{"formula": "CrMo2N", "sg": "P63/mmc, #194", "xc": "PET-OMat-S (machine-learned potential)", "volume [Å³ per atom]": 12.6}